We ran r²SCAN on a (1 0 0)-oriented Nb surface in Im-3m (16.5 Å slab model cleaved across an interlayer gap of 1.65 Å, relaxed with (1×1) periodicity, Nb atom nearest the vacuum) and found that its vertical shift from the bulk lattice site (positive towards the vacuum) is -0.22 angstrom, its in-plane shift Δr_∥ from the bulk lattice site is 0.00 angstrom, its Bader charge is -0.09 e and its closest Nb–Nb separation is 2.737 angstrom. We ran GGA-PBEsol on the step along [1-10] on the (110) surface of RuAl in Pm-3m (unreconstructed, one layer high, from the vicinal (4 4 -1) surface with terraces 11.9 Å wide, second lowest-energy edge termination in PBEsol at midway chemical potentials, whose least coordinated atom is Ru with 7 neighbours, with 0.5 fewer Al atoms per period than the crystal and its terraces would have, for the Ru atom with 7 neighbours within 3.09 Å) and found that its displacement Δz from the ideal bulk site along the outward normal of the vicinal surface is -0.34 angstrom, its mean bond strain with respect to the bulk crystal is -5.6 % and its centre of the occupied d band (ε_d − E_F) is -2.04 eV. When the step along [-12-10] (that of faces tilted towards (0001)) on the (10-11) surface of Ru in P63/mmc (unreconstructed, terrace ending in a close pair of planes, one layer high, from the vicinal (30-34) surface with terraces 15.6 Å wide, lowest-energy edge termination in PBEsol, whose least coordinated atom is Ru with 7 neighbours, mean over the Ru atoms with 8 neighbours within 3.15 Å) is calculated with GGA-PBEsol, the displacement Δz from the ideal bulk site along the outward normal of the vicinal surface is -0.10 angstrom, the mean bond strain with respect to the bulk crystal is -1.5 % and the centre of the occupied d band (ε_d − E_F) is -2.62 eV. When the step edge parallel to [3-31] between (110) terraces of MoSi2 (C11b structure, unreconstructed, one layer high, from the vicinal (4 3 -3) surface with terraces 7.9 Å wide, mean over the Si atoms with 6 neighbours within 3.13 Å) is calculated with GGA-PBEsol, the displacement Δz from the ideal bulk site along the outward normal of the vicinal surface is -0.10 angstrom and the mean bond strain with respect to the bulk crystal is -1.2 %. We ran r²SCAN on a (1 1 0)-oriented TiN surface in Fm-3m (16.5 Å thick slab, relaxed (1×1) surface cell, cleaved between planes 1.50 Å apart, both surfaces terminated by Ti and N, topmost N atom) (remark: r2SCAN probably overstates the clean faces' magnetism) and found that its vertical shift from the bulk lattice site (positive towards the vacuum) is -0.04 angstrom, its in-plane shift Δr_∥ from the bulk lattice site is 0.00 angstrom, its Bader charge is -1.65 e and its nearest N–Ti separation is 2.015 angstrom. We ran GGA-PBEsol on the step along [011] on the (100) surface of Cu in Fm-3m (unreconstructed, one layer high, from the vicinal (11 -1 1) surface with terraces 13.9 Å wide, for the Cu atom with 7 neighbours within 3.03 Å) and found that its displacement Δz from the ideal bulk site along the outward normal of the vicinal surface is -0.12 angstrom, its mean bond strain with respect to the bulk crystal is -1.8 % and its centre of the occupied d band (ε_d − E_F) is -2.41 eV. We ran GGA-PBEsol on the step along [1-10] on the (110) surface of NiAl in Pm-3m (unreconstructed, one layer high, from the vicinal (5 5 -1) surface with terraces 14.3 Å wide, lowest-energy edge termination in PBEsol at midway chemical potentials, whose least coordinated atom is Al with 7 neighbours, with 0.5 more Al atoms per period than the crystal and its terraces would have, for the Ni atom with 9 neighbours within 2.98 Å) and found that its displacement Δz from the ideal bulk site along the outward normal of the vicinal surface is -0.17 angstrom, its mean bond strain with respect to the bulk crystal is -1.9 % and its centre of the occupied d band (ε_d − E_F) is -2.00 eV. We ran r²SCAN on a (1 0 0)-oriented RhAl surface in Pm-3m (asymmetric 17.9 Å slab cleaved across an interlayer gap of 1.49 Å to expose aluminum and rhodium faces, positions optimized in the 1×1 cell, rhodium face, Rh atom nearest the vacuum) (remark: r2SCAN probably overstates the clean faces' magnetism) and found that its vertical shift from the bulk lattice site (positive towards the vacuum) is -0.15 angstrom, its in-plane shift Δr_∥ from the bulk lattice site is 0.00 angstrom, its Bader charge is -1.32 e, its nearest Rh–Al separation is 2.455 angstrom and its atomic magnetic moment is 0.01 μB. We ran GGA-PBEsol on the step along [010] on the (100) surface of Rh in Fm-3m (unreconstructed, one layer high, from the vicinal (501) surface with terraces 9.4 Å wide, for the Rh atom with 6 neighbours within 3.20 Å) and found that its displacement Δz from the ideal bulk site along the outward normal of the vicinal surface is -0.14 angstrom, its mean bond strain with respect to the bulk crystal is -2.7 % and its centre of the occupied d band (ε_d − E_F) is -2.17 eV. When the type-B ledge (close-packed, with a triangular microfacet as its riser) on the (111)-oriented surface of NiSi2 (fluorite structure, unreconstructed, terrace ending in a whole Si-Ni-Si layer, one layer high, from the vicinal (553) surface with terraces 14.3 Å wide, third lowest-energy edge termination in PBEsol at midway chemical potentials, whose least coordinated atom is Si with 4 neighbours, with 1 more Si atom per period than the crystal and its terraces would have, mean over the Ni atoms with 7 neighbours within 2.80 Å) is calculated with GGA-PBEsol, the displacement Δz from the ideal bulk site along the outward normal of the vicinal surface is -0.02 angstrom, the mean bond strain with respect to the bulk crystal is -0.6 % and the centre of the occupied d band (ε_d − E_F) is -3.23 eV. When a (0001)-oriented ZrB2 surface in P6/mmm (AlB2-type structure, 17.8 Å slab, relaxed in the 1×1 cell, cut between atomic planes 1.78 Å apart, with Zr outermost on one side and B on the other, on the side cut with B outermost, for the outermost B atom) is calculated with r²SCAN (remark: r2SCAN probably overstates the clean faces' magnetism), the vertical shift from the bulk lattice site (positive towards the vacuum) is -0.10 angstrom, the in-plane shift Δr_∥ from the bulk lattice site is 0.00 angstrom, the Bader charge is -0.45 e, the closest B–B separation is 1.829 angstrom and the atomic magnetic moment is 0.06 μB. We ran r²SCAN on a (0001)-oriented Pd2Al3 surface in P-3m1 (D513 structure, 15.5 Å slab, relaxed in the 1×1 cell, cut between atomic planes 1.50 Å apart, with Al outermost on both sides, for the Al atom 1.63 Å below the outermost atom) and found that its vertical shift from the bulk lattice site (positive towards the vacuum) is 0.10 angstrom, its in-plane shift Δr_∥ from the bulk lattice site is 0.00 angstrom, its Bader charge is 1.72 e and its nearest Al–Pd separation is 2.551 angstrom. We ran GGA-PBEsol on the step edge parallel to [1-11] between (110) terraces of Ta in Im-3m (vicinal (6 5 -1), 14.7 Å terraces, step height 1 ML, no reconstruction, Ta site with CN = 8 for r_cut = 3.41 Å) and found that its displacement Δz from the ideal bulk site along the outward normal of the vicinal surface is -0.20 angstrom, its mean bond strain with respect to the bulk crystal is -3.0 % and its centre of the occupied d band (ε_d − E_F) is -1.51 eV. When a (1 0 0)-oriented In surface in I4/mmm (body-centred tetragonal structure, 16.1 Å slab, relaxed in the 1×1 cell, cut between atomic planes 1.61 Å apart, for the outermost In atom) is calculated with r²SCAN (remark: in r2SCAN the structure is unstable, or nearly so, even before it's strained), the vertical shift from the bulk lattice site (positive towards the vacuum) is -0.17 angstrom, the in-plane shift Δr_∥ from the bulk lattice site is 0.00 angstrom, the Bader charge is 0.06 e and the closest In–In separation is 3.134 angstrom. When a (1 1 0)-oriented Al3Sc surface in Pm-3m (L12 structure, 17.3 Å slab, relaxed in the 1×1 cell, cut between atomic planes 1.44 Å apart, with Al and Sc outermost on one side and Al on the other, on the side cut with Al outermost, for the outermost Al atom) is calculated with r²SCAN, the vertical shift from the bulk lattice site (positive towards the vacuum) is -0.04 angstrom, the in-plane shift Δr_∥ from the bulk lattice site is 0.06 angstrom, the Bader charge is -0.31 e and the closest Al–Al separation is 2.736 angstrom. When a (3 1 1)-oriented MgAl2O4 surface in Fd-3m (spinel structure, 14.6 Å slab, relaxed in the 1×1 cell, a cut that shares one atomic plane's atoms between the two sides, with O outermost on both sides, on one of the slab's two faces, for the O atom 1.17 Å below the outermost atom) is calculated with r²SCAN (remark: may depend on the slab's thickness), the vertical shift from the bulk lattice site (positive towards the vacuum) is -0.08 angstrom, the in-plane shift Δr_∥ from the bulk lattice site is 0.05 angstrom, the Bader charge is -1.64 e and the nearest O–Al separation is 1.811 angstrom. We ran GGA-PBEsol on the B step (close-packed, with a triangular microfacet) on the (111) surface of Pt in Fm-3m (unreconstructed, one layer high, from the vicinal (775) surface with terraces 15.2 Å wide, for the Pt atom with 7 neighbours within 3.32 Å) and found that its displacement Δz from the ideal bulk site along the outward normal of the vicinal surface is -0.17 angstrom, its mean bond strain with respect to the bulk crystal is -2.4 % and its centre of the occupied d band (ε_d − E_F) is -2.65 eV. When the type A step (close-packed edge, {100}-type riser) between (111) terraces of CoSi2 (fluorite structure, unreconstructed, Si-Co-Si trilayer-terminated terraces, single-layer step, vicinal (223) surface, terrace width 15.2 Å, most stable edge termination in PBEsol at mid-range chemical potentials, lowest-coordinated atom 5-fold Si, 1 excess Si per period relative to bulk and terraces, averaged over the 6-fold coordinated Si atoms (cutoff 2.76 Å)) is calculated with GGA-PBEsol, the displacement Δz from the ideal bulk site along the outward normal of the vicinal surface is -0.10 angstrom and the mean bond strain with respect to the bulk crystal is -1.7 %. When a (1 0 1)-oriented MgF2 surface in P42/mnm (structure type: rutile, slab thickness: 17.7 Å, surface cell: 1×1 (relaxed), atomic plane spacing at cut: 1.00 Å, termination: F (both sides), atom: Mg, depth below outermost atom: 0.77 Å) is calculated with r²SCAN, the vertical shift from the bulk lattice site (positive towards the vacuum) is -0.04 angstrom, the in-plane shift Δr_∥ from the bulk lattice site is 0.15 angstrom, the Bader charge is 1.73 e and the nearest Mg–F separation is 1.889 angstrom. We ran GGA-PBEsol on the step edge parallel to [1-11] between (110) terraces of Mo in Im-3m (vicinal (4 3 -1), 8.9 Å terraces, step height 1 ML, no reconstruction, Mo site with CN = 12 for r_cut = 3.25 Å) and found that its displacement Δz from the ideal bulk site along the outward normal of the vicinal surface is 0.04 angstrom, its mean bond strain with respect to the bulk crystal is -0.5 % and its centre of the occupied d band (ε_d − E_F) is -2.54 eV. We ran GGA-PBEsol on the open [1-100] step on the (0001) surface of Co in P63/mmc (mean for Co atoms coordinated by 11 atoms within 2.92 Å, non-reconstructed (11-26) vicinal with terraces of width 3.7 Å, averaged over the alternating pair of single-height steps) and found that its displacement Δz from the ideal bulk site along the outward normal of the vicinal surface is 0.06 angstrom, its mean bond strain with respect to the bulk crystal is -0.2 %, its centre of the occupied d band (ε_d − E_F) is -2.22 eV and its atomic magnetic moment is 1.62 μB. We ran GGA-PBEsol on the step edge parallel to [010] between (100) terraces of Al in Fm-3m (vicinal (501), 10.0 Å terraces, step height 1 ML, no reconstruction, Al site with CN = 9 for r_cut = 3.41 Å) and found that its displacement Δz from the ideal bulk site along the outward normal of the vicinal surface is 0.14 angstrom and its mean bond strain with respect to the bulk crystal is 1.0 %. When a (0001)-oriented MoP surface in P-6m2 (WC-type structure, 15.9 Å slab, relaxed in the 1×1 cell, cut between atomic planes 1.59 Å apart, with P outermost on one side and Mo on the other, on the side cut with Mo outermost, for the P atom 1.39 Å below the outermost atom) is calculated with r²SCAN, the vertical shift from the bulk lattice site (positive towards the vacuum) is 0.09 angstrom, the in-plane shift Δr_∥ from the bulk lattice site is 0.00 angstrom, the Bader charge is -0.79 e and the nearest P–Mo separation is 2.33 angstrom. When a (11-20)-oriented GaN surface in P63mc (outermost N atom of a 19.1 Å wurtzite slab, cleaved across a 1.59 Å interplanar gap to expose Ga and N on each face and relaxed with 1×1 periodicity) is calculated with r²SCAN, the vertical shift from the bulk lattice site (positive towards the vacuum) is 0.01 angstrom, the in-plane shift Δr_∥ from the bulk lattice site is 0.01 angstrom, the Bader charge is -1.53 e and the nearest N–Ga separation is 1.835 angstrom. When the alternating A- and B-type close-packed steps on the (0001) surface of Ti in P63/mmc (mean for Ti atoms coordinated by 7 atoms within 3.41 Å, non-reconstructed (01-14) vicinal with terraces of width 5.0 Å, averaged over the alternating pair of single-height steps) is calculated with GGA-PBEsol, the displacement Δz from the ideal bulk site along the outward normal of the vicinal surface is -0.17 angstrom, the mean bond strain with respect to the bulk crystal is -2.3 % and the centre of the occupied d band (ε_d − E_F) is -0.96 eV. We ran r²SCAN on the (100) surface of NiSi in Pnma (MnP-type structure, axes b < a < c, 15.3 Å slab, relaxed in the 1×1 cell, cut between atomic planes 0.87 Å apart, with Ni outermost on one side and Si on the other, on the side cut with Si outermost, for the outermost Si atom) (remark: r2SCAN probably overstates the clean faces' magnetism) and found that its vertical shift from the bulk lattice site (positive towards the vacuum) is 0.15 angstrom, its in-plane shift Δr_∥ from the bulk lattice site is 1.87 angstrom, its Bader charge is 0.38 e and its nearest Si–Ni separation is 2.258 angstrom. We ran r²SCAN on the (001) surface of TiAl3 in I4/mmm (D022 structure, 17.1 Å slab, relaxed in the 1×1 cell, cut between atomic planes 2.14 Å apart, with Al outermost on one side and Ti and Al on the other, on the side cut with Ti and Al outermost, for the Al atom 2.14 Å below the outermost atom) (remark: r2SCAN probably overstates the clean faces' magnetism) and found that its vertical shift from the bulk lattice site (positive towards the vacuum) is -0.11 angstrom, its in-plane shift Δr_∥ from the bulk lattice site is 0.00 angstrom, its Bader charge is -0.35 e and its nearest Al–Ti separation is 2.675 angstrom. When the type A step (close-packed edge, {100}-type riser) between (111) terraces of Ag in Fm-3m (vicinal (557), 14.1 Å terraces, step height 1 ML, no reconstruction, Ag site with CN = 7 for r_cut = 3.44 Å) is calculated with GGA-PBEsol, the displacement Δz from the ideal bulk site along the outward normal of the vicinal surface is -0.13 angstrom, the mean bond strain with respect to the bulk crystal is -1.6 % and the centre of the occupied d band (ε_d − E_F) is -4.04 eV. When a (1 0 0)-oriented HfO2 surface in P21/c (baddeleyite structure, axes a < b < c, β = 100°, 20.2 Å slab, relaxed in the 1×1 cell, cut between atomic planes 0.72 Å apart, with O outermost on both sides, for the O atom 2.46 Å below the outermost atom) is calculated with r²SCAN, the vertical shift from the bulk lattice site (positive towards the vacuum) is -0.10 angstrom, the in-plane shift Δr_∥ from the bulk lattice site is 0.04 angstrom, the Bader charge is -1.33 e and the nearest O–Hf separation is 2.09 angstrom. When the step edge parallel to [001] between (110) terraces of WSi2 (C11b structure, unreconstructed, one layer high, from the vicinal (210) surface with terraces 6.8 Å wide, for the W atom with 6 neighbours within 3.13 Å) is calculated with GGA-PBEsol, the displacement Δz from the ideal bulk site along the outward normal of the vicinal surface is -0.17 angstrom, the mean bond strain with respect to the bulk crystal is -3.4 % and the centre of the occupied d band (ε_d − E_F) is -2.20 eV. When a (01-12)-oriented Al2O3 surface in R-3c (corundum-type, slab thickness 17.4 Å, O termination on both faces, interlayer spacing at the cut 1.35 Å, relaxed with 1×1 periodicity, outermost surface O atom) is calculated with r²SCAN, the vertical shift from the bulk lattice site (positive towards the vacuum) is -0.05 angstrom, the in-plane shift Δr_∥ from the bulk lattice site is 0.11 angstrom, the Bader charge is -1.64 e and the nearest O–Al separation is 1.773 angstrom. When the (10-11) surface of Si3N4 in P63/m (β-Si3N4-type structure, 15.9 Å slab, relaxed in the 1×1 cell, cut between atomic planes 0.26 Å apart, with N outermost on both sides, for the N atom 0.75 Å below the outermost atom) is calculated with r²SCAN (remark: may depend on the slab's thickness), the vertical shift from the bulk lattice site (positive towards the vacuum) is -0.29 angstrom, the in-plane shift Δr_∥ from the bulk lattice site is 0.68 angstrom, the Bader charge is -2.26 e and the nearest N–Si separation is 1.734 angstrom.